polar orthorhombic (Pca21) ZrO2 with Na on 6.25% of the cation sites and compensating vacancies on 4.69% of the O sites, stress-free, one quasi-random Zr30Na2O61 cell by r²SCAN+rVV10 → average QTAIM atomic charge of Na 0.88 e, average QTAIM atomic charge of Zr 2.68 e, average QTAIM atomic charge of O -1.35 e